rock-salt lanthanum monotelluride (space group Fm-3m) (r²SCAN geometry) was studied in r²SCAN (remark: without dispersion, so weakly bound layers or chains may lie too far apart), where its areal ballistic conductance for transport normal to the (001) plane equals 0.500 ×10¹⁵ S/m², its areal ballistic conductance for transport normal to the (110) plane equals 0.538 ×10¹⁵ S/m² and its areal ballistic conductance for transport normal to the (111) plane equals 0.553 ×10¹⁵ S/m². 5L-MoS2 in the AbA/CaC/AcA/CbC/BcB stacking configuration (stacking written from the bottom layer up, anion sites capitalized) was studied in LDA (remark: not checked against measurements), where its site-averaged electrostatic potential difference φ_2 − φ_1 (layers indexed bottom to top) equals 93.7 mV, its site-averaged electrostatic potential difference φ_3 − φ_2 (layers indexed bottom to top) equals 0.0 mV, its site-averaged electrostatic potential difference φ_4 − φ_3 (layers indexed bottom to top) equals -80.9 mV and its site-averaged electrostatic potential difference φ_5 − φ_4 (layers indexed bottom to top) equals -15.3 mV. Within r2SCAN+rVV10, the etch step *Ti + *OH + HBr(g) → *Ti-Br + H2O(g) (HBr turning OH into H2O; once the site has reacted with 1 HBr) on bare r-TiO2(110) (r = rutile) (1.15 nm² supercell) (remark: sensitive to the slab's thickness) is found to have a r(Ti–Br) for the newly formed bond, product of 2.38 Å. An ordered monolayer of the sulfonic acid C4H10O3S (R-SO3H → RSO3* + H*, R = butyl, H* on a surface anion) on unfunctionalized Cu2O(111) (molecular coverage 4.84 nm⁻², 3 per periodic cell) was studied in BEEF-vdW on rev-vdW-DF2 geometries (remark: this kind of calculation missed its lab check; such changes were mostly too negative; a non-stoichiometric surface may be more stable; not every molecule is bonded to the surface; protons moved, so the layer isn't quite the equation's product; includes a rearrangement of the surface), where its change in work function after coating, taken as the vacuum-level step with band bending neglected equals -1.29 eV. Within r2SCAN+rVV10, the reaction [C4H4N]* + Hf(NMe2)4 → NMe2* + [C4H4N]Hf(NMe2)3 (Hf(NMe2)4 = tetrakis(dimethylamido)hafnium) at a full inhibitor layer of pyrrole (bound by pyrrole + OH* → C4H4N* + H2O; 3.3 per nm²) on amorphous HfO2 with 6.7×10¹⁴ OH/cm² (surface cell area 1.19 nm²) (remark: not checked against measurements; in the adsorbed product the ligand only bridges to the surface; one patch of a glass that a learned potential made; other bonds change too) is found to have a reaction energy from the separated reactants to the adsorbed products of -0.60 eV. Within r2SCAN+rVV10, layered hexagonal (held flat) Al0.83Sc0.17N with Gd on 12.5% of the cation sites (stress-free, one quasi-random Al34Sc8Gd6N48 cell) (remark: not checked against measurements) is found to have an a of 3.453 Å and a c of 4.383 Å. A C atom (bonded to 3 H and C) of gaseous (1,5-cyclooctadiene)(ethylcyclopentadienyl)iridium (Ir(EtCp)(cod)) (isolated molecule) was studied in HSE06 ΔSCF on r2SCAN+rVV10 geometries (remark: its lab check passed, but lacked some of these elements), where its C 1s CEBE (vs. vacuum, calibrated to one measured line) equals 290.37 eV and its C 1s chemical shift referenced to the carbon atom bonded to 4 H in the free CH4 molecule equals -0.47 eV. Within HSE06, wurtzite Al0.75Sc0.25N with Ga on 33.3% of the cation sites (stress-free, one quasi-random Al20Ga16Sc12N48 cell, single domain) (remark: not checked against measurements) is found to have an elastic stiffness C11 of 321 GPa, an elastic stiffness C12 of 143 GPa, an elastic stiffness C13 of 124 GPa, an elastic stiffness C33 of 266 GPa and an elastic stiffness C44 of 96 GPa. the reaction C6F14(g) + e⁻ → CF3CFCF2CF2CF2CF3(g) + F⁻(g) (parent molecule: perfluorohexane) was studied in PBE0-D3(BJ)//ωB97X-D3(BJ) (remark: not checked against measurements), where its thermochemical threshold E_th(0 K) equals 1.47 eV. Within r²SCAN, interstitial H in amorphous In-Sn oxide (In:Sn = 9:1) (153-atom sample no. 5, Fermi level at the conduction band minimum, against ½H2) (remark: a learned potential made the glass; not checked against measurements; the trap may ionise in a larger cell) is found to have a formation energy of the charge -1 defect at its most stable site as an OH group with two electrons trapped alongside of 1.16 eV. gaseous Sn(OMe)⁺ (singlet, cation of: methoxotin) was studied in ωB97X-D3(BJ), where its r(Sn-O) equals 1.856 Å. Within PBEsol, Zr on Mo's site at the 1/2⟨111⟩ screw dislocation in molybdenum (space group Im-3m) (Burgers vector b = 1/2⟨111⟩, ξ = ⟨111⟩, linear defect density of 1 per 8.1 Å) is found to have a nearest-neighbor distance of Zr in the bulk of 2.76 Å and a q_Löwdin(Zr), bulk of -0.11 e. Within B2GP-PLYP-D3(BJ)//ωB97X-D3(BJ), gaseous MoMe6 (name: hexamethylmolybdenum) (remark: not checked against measurements) is found to have a vertical IP of 8.71 eV, an adiabatic ionisation potential (AIP) for forming the cation as weakly bound fragments of 5.66 eV, a vertical electron affinity EA_v of 0.96 eV, an AEA of 1.73 eV and a vertical detachment energy of the anion of 2.06 eV. Within ωB97M-V//ωB97X-D3(BJ), the gas-phase abstraction pathway from SiHCl3 + CF3 to SiCl3 + CHF3 is found to have a ΔH_r(T = 298 K) of -56.9 kJ mol⁻¹, a Gibbs free energy of reaction at 100 °C and 1 bar of -57.1 kJ mol⁻¹, a Gibbs free energy of reaction at 200 °C and 1 bar of -57.0 kJ mol⁻¹, a Gibbs free energy of reaction at 300 °C and 1 bar of -56.7 kJ mol⁻¹ and a Gibbs free energy of reaction at 400 °C and 1 bar of -56.4 kJ mol⁻¹. gas-phase ligand exchange between CrO2Cl2 and Al(CH3)3 to form CrO2(CH3)Cl and Al(CH3)2Cl was studied in ωB97X-D3(BJ), where its entropy of activation at 298 K and 1 bar (singlet pathway, from separated reactants) equals -194.5 J/(mol K) and its change in zero-point energy on going from the free reactants to the singlet transition state equals 6.8 kJ mol⁻¹. The band of the O-H stretch of OH bonded to Si (2 modes per cell) at the reacting site before the step O-H* + InMe3 → O-InMe2* + CH4 on α-cristobalite SiO2(101) surface with 4.9 single silanol groups per nm² (1.6 nm² surface cell) was studied in PBEsol (remark: such values missed their lab check in r2SCAN+rVV10), where its intensity-weighted centroid of the harmonic frequencies equals 3588 cm-1. The reaction HfCp(NMe2)3 → C11H22HfN3* + H* (by C-H scission; HfCp(NMe2)3 = (cyclopentadienyl)tris(dimethylamido)hafnium) at a full inhibitor layer of butanethiol (bound by BuSH → C4H9* + S* + ½ H2; 2.7 per nm²), less one molecule per cell, on bare W(110) (1.48 nm² cell) was studied in r2SCAN+rVV10 (remark: an unconfirmed saddle), where its length of the reacting C–H bond in the transition-state structure equals 1.50 Å, its length of the reacting H–W bond in the transition-state structure equals 1.80 Å and its length of the reacting C–W bond in the transition-state structure equals 2.33 Å. Within scalar-relativistic r2SCAN, the Ar + Se system (two neutral atoms in free space) (zero of energy at infinitely separated atoms, lowest electronic state obtained) (remark: not checked against measurements) is found to have an E_int at R = 1.1 Å of 75.78 eV, an E_int at R = 1.2 Å of 49.58 eV, an E_int at R = 1.3 Å of 32.33 eV, an E_int at R = 1.4 Å of 21.09 eV, an E_int at R = 1.5 Å of 13.82 eV and an E_int at R = 1.6 Å of 9.121 eV. electron-impact cracking of SiH2FI gas to SiHFI⁺ + H + 2e⁻ was studied in CCSD(T)//ωB97X-D3(BJ) (remark: not checked against measurements), where its thermochemical threshold E_th(0 K) equals 11.58 eV. An In atom (bonded to 5 O; 3.67 Å from the defect) at an O vacancy holding one H (charge -1; as H on metal; the missing O was bonded to 2 Ga and 1 Zn; nearest metals Zn at 1.6 Å, Ga at 1.8 Å, Ga at 1.9 Å, Zn at 3.2 Å and In at 3.3 Å) in amorphous-phase InGaZnO4 was studied in LAK on r2SCAN geometries (remark: such values missed their lab check, which had only other elements; a learned potential made the glass; it may ionize in a larger cell; metals trap two of the electrons, and in HSE06 such forms are almost never as stable as charge +1), where its ¹¹⁵In quadrupolar coupling constant C_Q equals 192 MHz. Mo on In's site in bixbyite In2O3 (space group Ia-3) (on the In site with 6 O neighbours at a mean 2.19 Å, net spin 1 μB at charge +2 and 2 μB at charge +1, in a metastable form at charge +2) was studied in DD-r2SCAN (remark: the host also self-traps holes; such values missed their lab check), where its spectral width of the emission at T = 0 K (h⁺ capture, initial q = +1) equals 0.54 eV. Ni/Si-terminated NiSi(111) with an adlayer of Si atoms (supercell area of 1.16 nm²) was studied in r2SCAN+rVV10//rev-vdW-DF2 (remark: not checked against measurements; lies above a mixture of thinner and denser layers in rev-vdW-DF2), where its average formation energy per adsorbate with respect to SiH4 and H2 gases, 3.5 adsorbates/nm² equals -0.49 eV, its average formation energy per adsorbate with respect to SiH4 and H2 gases, 5.2 adsorbates/nm² equals -0.22 eV, its average formation energy per adsorbate with respect to SiH4 and H2 gases, 7.8 adsorbates/nm² equals -0.15 eV and its average formation energy per adsorbate with respect to SiH4 and H2 gases, 10.4 adsorbates/nm² equals -0.10 eV. Ca on Zn's site at the intrinsic stacking fault on (111) in zinc telluride (space group F-43m) (in the q = 0 charge state) was studied in PBEsol on r2SCAN geometries (remark: not checked against measurements), where its segregation energy at the site closest to the fault plane (negative = bound) equals -0.095 eV. the gas-phase dissociative ionization e⁻ + InMe(OMe) → In(OMe) + CH3⁺ + 2 e⁻ was studied in CCSD(T)//ωB97X-D3(BJ) (remark: not checked against measurements), where its thermochemical threshold E_th(0 K) equals 10.40 eV. In on Si's site next to a vacancy of Si in diamond cubic Si (space group Fd-3m) (charge 0, spin 1/2, about C2h symmetry, nucleus: Si with 4 Si at 2.36 to 2.38 Å, 3.93 Å from the atom with the most spin, mean of 2 alike) was studied in DD-PBE0 on HSE06 geometries (remark: sensitive to the k-mesh; the isotropic part lacks core polarization), where its isotropic part of the ²⁹Si hyperfine tensor equals -9.72 MHz and its anisotropic ²⁹Si hyperfine constant b (A∥ = a + 2b) equals -1.88 MHz. the transition state of the gas-phase reaction SiCl3(CH2CH2CH3) + SiH(NH2)3 → SiHCl2(CH2CH2CH3) + SiCl(NH2)3 (singlet path; second reactant: a molecular model of a hydride on nitride; surface modeled: silicon nitride) was studied in ωB97X-D3(BJ), where its Si···Cl separation in the nascent bond equals 2.59 Å and its Mayer bond order of the forming Si-Cl bond equals 0.36. The point defect N(O) in periclase (magnesium oxide) (each chemical potential set to the energy per atom of the pure element) was studied in rev-vdW-DF2 with HSE06 band edges (remark: not checked against measurements), where its defect formation energy E^f for a mid-gap Fermi level equals 5.33 eV and its q minimizing the formation energy E_f(q) at E_F = E_g/2 above the VBM equals -1 e. Within r2SCAN+rVV10, bis(N,N'-diisopropylacetamidinato)nickel adsorbed on bare Cu(111) (not dissociated, surface concentration 0.67E14 cm-2) (remark: this method missed its lab check) is found to have an E_ads (negative for stable adsorption) of -2.23 eV. Within r2SCAN-D4//ωB97X-D3(BJ), the gas-phase dissociative ionization e⁻ + Rh(MeCp)(cod) → Rh(cod) + MeCp⁺ + 2 e⁻ (cod: 1,5-cyclooctadiene) (remark: not checked against measurements; a ground state's spin is unsure) is found to have a thermochemical threshold E_th(0 K) of 11.68 eV. Within scalar-relativistic r2SCAN, the Al + Ba system (two neutral atoms in free space) (zero of energy at infinitely separated atoms, lowest electronic state obtained) (remark: not checked against measurements) is found to have an E_int at R = 2 Å of 3.541 eV, an E_int at R = 2.2 Å of 1.277 eV, an E_int at R = 2.4 Å of -0.064 eV and an E_int at R = 2.6 Å of -0.912 eV. Within rev-vdW-DF2, I2 adsorbed on an aluminum-terminated γ-TiAl(110) slab (remark: this method missed its lab check on binding energies) is found to have a harmonic Gibbs free energy of adsorption at 10 Pa and 200 °C of -0.14 eV, a harmonic Gibbs free energy of adsorption at 10 Pa and 300 °C of 0.09 eV and a harmonic Gibbs free energy of adsorption at 10 Pa and 400 °C of 0.32 eV. Within harmonic transition-state theory on optB88-vdW//rev-vdW-DF2, Me-amd loss from adsorbed Al(Me-amd)(CH3)2, giving Al(CH3)2* + Me-amd*, on Al/Ir-terminated IrAl(110) (Me-amd: N,N'-dimethylacetamidinate) (remark: the same calculation in rev-vdW-DF2 missed its lab check on barriers) is found to have a decadic logarithm of the forward rate coefficient in s⁻¹ at 200 °C of 12.2, a decadic logarithm of the forward rate coefficient in s⁻¹ at 300 °C of 12.5, a decadic logarithm of the forward rate coefficient in s⁻¹ at 400 °C of 12.7, a log₁₀(k_−1/s⁻¹), reverse step, per site with θ = 1 for each reacting adsorbate, T = 300 °C of 13.0 and a base-10 logarithm of the reactive sticking coefficient at 300 °C of 0.0.